First-principles data

crystal; space group; theory; remark; result
AlBP2; P-6m2; PBE+D3(BJ); doubtful; "shear modulus (Hill average) 23.82 GPa; Young's modulus (Hill average) 62.36 GPa; elastic constant C11 232.0 GPa; elastic constant C12 144.0 GPa; elastic constant C13 1.53 GPa; elastic constant C33 24.27 GPa"
BaCaO6Ti2; P4/mmm; DFT-PBEsol; -; "shear modulus (Hill average) 102.4 GPa; Young's modulus (Hill average) 258.8 GPa; elastic constant C11 327.7 GPa; elastic constant C12 119.0 GPa; elastic constant C13 103.6 GPa"
RuVNi2Si8; P4/mmm; PET-OMat-S (machine-learned potential); -; "shear modulus (Hill average) 64.65 GPa; Young's modulus (Hill average) 169.0 GPa; elastic constant C11 233.0 GPa; elastic constant C12 67.11 GPa; elastic constant C13 122.1 GPa; elastic constant C33 236.3 GPa"
CuAu-ordered InGaSb2; P-4m2; optB88-vdW; -; "shear modulus (Hill average) 21.06 GPa; Young's modulus (Hill average) 53.89 GPa; elastic constant C11 70.96 GPa; elastic constant C12 20.16 GPa; elastic constant C13 30.77 GPa; elastic constant C33 61.54 GPa"